Simulation summary

crystal & symmetry & system & functional & T_c (anisotropic Eliashberg, r2SCAN, any SOC correction included) [K] \\
\hline
TiNbAlC & #186 & spin-orbit: if heavy & anisotropic Eliashberg theory in r2SCAN & 0.0 \\
Cu3GeSe4 & #121 & - & anisotropic Eliashberg theory in r2SCAN & 0.0 \\
InGeO2 & #160 & - & anisotropic Eliashberg theory in r2SCAN & 10.3 \\
SrPd & #63 & - & anisotropic Eliashberg theory in r2SCAN & 0.0 \\